Ba4La(BO3)3Te [C2221], (010) surface by r2SCAN+rVV10 (remark: about 0.4 eV less on a face of like energy; a learned potential puts a cut that couldn't be used 0.15 J/m² lower; the crystal distorts in a learned potential) => VBM depth below vacuum (semi-local functional) 5.07 eV, electron affinity at the semilocal level 1.82 eV
magnesium manganese nitride (Mg2MnN2) [#12] by r2SCAN+rVV10 => mass density 3.71 g cm⁻³, energy above the convex hull of competing phases 110 meV/atom, cohesive energy 4.09 eV atom⁻¹